{"formula": "In₂Sb₂SeTe₅", "sg": "#8", "xc": "revPBE+D3", "remark": "doubtful: it includes the strain energy of another functional's geometry", "formation energy [eV atom⁻¹]": -0.26}
{"formula": "trigonal GeSb₄Te₇", "xc": "MACE-MPA-0 (machine-learned potential)", "remark": "doubtful: it includes the strain energy of another functional's geometry", "formation energy [eV atom⁻¹]": -0.15, "measured": "formation enthalpy = -135.32 kJ/mol (layered tetradymite-like, 298 K, silver-saturated, extrapolated from 455-505 K, EMF of galvanic cells)"}
{"formula": "yttrium scandium indium nitride YScInN₃", "sg": "#44", "xc": "DFT (LDA)", "remark": "doubtful: it includes the strain energy of another functional's geometry", "formation energy [eV atom⁻¹]": -1.41}
{"formula": "Fe3N", "sg": "P6322", "xc": "SevenNet-l3i5 (machine-learned potential)", "formation energy [eV atom⁻¹]": -0.17}